Simulation summary

[PBEsol] ruthenium cobalt silicide RuCoSi in P-62m, hexagonal: near-Fermi-level density of states (DOS, window half-width ≈ 0.4 eV) = 1.093 states/eV per atom, spin polarization near EF = -40.86 %, largest atomic spin magnetic moment = 1.273 Bohr magnetons
[PBEsol] Zr2VTaC2N2 in Pm, monoclinic: near-Fermi-level density of states (DOS, window half-width ≈ 0.4 eV) = 0.649 states/eV per atom, spin polarization near EF = 0.14 %, largest atomic spin magnetic moment = 0.174 Bohr magnetons, ΔE_mix vs. P3m1 TaZrCN and P3m1 VZrCN = 7.772 meV/atom
[PBE] Li2LuIn in Fm-3m, neutral In vacancy, 32-atom cell: near-Fermi-level density of states (DOS, window half-width ≈ 0.4 eV) = 0.394 states/eV per atom
[GFN1-xTB (tight binding)] MoTiS3Se in P3m1, trigonal, bismuth substituting for titanium (Bi_Ti), 1 in 4 (remark: doubtful: it relaxed to a cell whose proportions differ from the given one's by over 8%): near-Fermi-level density of states (DOS, window half-width ≈ 0.4 eV) = 0.487 states/eV per atom
[rev-vdW-DF2] tantalum molybdenum sulfide TaMoS4 in P-6m2, hexagonal, chlorine substituting for sulfur (Cl_S) (next to 3 Ta), 1 in 16: near-Fermi-level density of states (DOS, window half-width ≈ 0.4 eV) = 0.247 states/eV per atom
[PBEsol] vanadium gallium germanide V6GaGe in Pm-3, cubic, neutral gallium-on-germanium antisite (Ga_Ge), 32-atom cell (remark: doubtful): near-Fermi-level density of states (DOS, window half-width ≈ 0.4 eV) = 1.350 states/eV per atom, spin polarization near EF = -6.20 %
[PBE+SOC] FeB-type titanium monosilicide, tantalum substituting for titanium (Ta_Ti), 25% Ta: near-Fermi-level density of states (DOS, window half-width ≈ 0.4 eV) = 0.453 states/eV per atom
[r²SCAN+rVV10] Sn6C5Ge in P3m1, Ga substituting for Sn (site 3 of 6), 16.7% Ga: near-Fermi-level density of states (DOS, window half-width ≈ 0.4 eV) = 0.092 states/eV per atom
[GFN1-xTB (tight binding)] Nb3S4 in P63/m: near-Fermi-level density of states (DOS, window half-width ≈ 0.4 eV) = 0.947 states/eV per atom
[PBE] alpha-CV2: near-Fermi-level density of states (DOS, window half-width ≈ 0.4 eV) = 0.629 states/eV per atom
[r2SCAN] TaSiC2 in P3m1, trigonal, phosphorus substituting for carbon (P_C) (site 1 of 6), 1 in 24: near-Fermi-level density of states (DOS, window half-width ≈ 0.4 eV) = 0.141 states/eV per atom
[r²SCAN+SOC] ordered PtSi0.5Ge0.5 in Pmc2_1, orthorhombic: near-Fermi-level density of states (DOS, window half-width ≈ 0.4 eV) = 0.240 states/eV per atom
[r2SCAN] Al-Cu compound Al2Cu in P-3m1, trigonal: near-Fermi-level density of states (DOS, window half-width ≈ 0.4 eV) = 0.256 states/eV per atom
[LDA] ordered Hf0.25Ti0.75Si2 in Amm2, orthorhombic, neutral silicon vacancy (V_Si) (next to 2 Hf, 4 Si and 2 Ti), 36-atom cell: near-Fermi-level density of states (DOS, window half-width ≈ 0.4 eV) = 0.303 states/eV per atom
[PBE] Ti2TaNbO8 in Immm: near-Fermi-level density of states (DOS, window half-width ≈ 0.4 eV) = 0.476 states/eV per atom, spin polarization near EF = 41.92 %, largest atomic spin magnetic moment = 0.406 Bohr magnetons, ΔE_mix vs. Cmmm TiNbO4 and Cmmm TiTaO4 = -3.197 meV/atom
[PBEsol] Co-Cu-Al compound CoCuAl4 in P4/mmm, tetragonal: near-Fermi-level density of states (DOS, window half-width ≈ 0.4 eV) = 0.462 states/eV per atom
[PBE+D3] Si2CGe in R3m, rhombohedral: near-Fermi-level density of states (DOS, window half-width ≈ 0.4 eV) = 0.106 states/eV per atom
[r2SCAN] Hf3CN2 in P2/m, B substituting for N (site 2 of 3), 1 in 8: near-Fermi-level density of states (DOS, window half-width ≈ 0.4 eV) = 0.218 states/eV per atom
[WC] CsCl-type CuY: near-Fermi-level density of states (DOS, window half-width ≈ 0.4 eV) = 0.723 states/eV per atom
[PBEsol] Be6P2BiAs in Fmm2, orthorhombic: near-Fermi-level density of states (DOS, window half-width ≈ 0.4 eV) = 0.076 states/eV per atom
[WC] silver telluride AgTe3 in Im-3m, cubic (remark: doubtful): near-Fermi-level density of states (DOS, window half-width ≈ 0.4 eV) = 0.452 states/eV per atom
[r2SCAN] TiTaSi4 in Amm2, Ge substituting for Si (site 4 of 4), 5% Ge: near-Fermi-level density of states (DOS, window half-width ≈ 0.4 eV) = 0.393 states/eV per atom
[PBE] hafnium tungsten carbide Hf4WC5 in R-3m, rhombohedral, neutral hafnium vacancy (V_Hf) (site 2 of 2), 30-atom cell: near-Fermi-level density of states (DOS, window half-width ≈ 0.4 eV) = 0.373 states/eV per atom
[PBE] scandium aluminum phosphide ScAl2P3 in P-6m2, hexagonal, carbon substituting for phosphorus (C_P) (next to 6 Al), 1 in 12: near-Fermi-level density of states (DOS, window half-width ≈ 0.4 eV) = 0.299 states/eV per atom
[LDA] In4P3N in P-43m, cubic (remark: doubtful): near-Fermi-level density of states (DOS, window half-width ≈ 0.4 eV) = 0.073 states/eV per atom
[LDA (VWN)] WMo2C3 in P-6m2: near-Fermi-level density of states (DOS, window half-width ≈ 0.4 eV) = 0.217 states/eV per atom
[LDA] NbWS2Se2 in P-6m2, Sb substituting for Nb, 1 in 4: near-Fermi-level density of states (DOS, window half-width ≈ 0.4 eV) = 0.249 states/eV per atom
[PBEsol] hafnium molybdenum lead sulfide HfMoPb2S4 in P-6m2, hexagonal: near-Fermi-level density of states (DOS, window half-width ≈ 0.4 eV) = 0.477 states/eV per atom
[PBE] ZrHfCN in R3m, rhombohedral, neutral hafnium vacancy (V_Hf), 28-atom cell: near-Fermi-level density of states (DOS, window half-width ≈ 0.4 eV) = 0.171 states/eV per atom
[PBE] CsCl-type MgAu, neutral magnesium-on-gold antisite (Mg_Au), 32-atom cell: near-Fermi-level density of states (DOS, window half-width ≈ 0.4 eV) = 0.295 states/eV per atom
[PBEsol] Zr3CN2 in I4/mmm: near-Fermi-level density of states (DOS, window half-width ≈ 0.4 eV) = 0.257 states/eV per atom
[PBEsol] nickel copper oxide NiCuO4 in Imma, orthorhombic, gallium substituting for nickel (Ga_Ni), 1 in 4 (remark: doubtful): near-Fermi-level density of states (DOS, window half-width ≈ 0.4 eV) = 0.475 states/eV per atom, spin polarization near EF = 18.31 %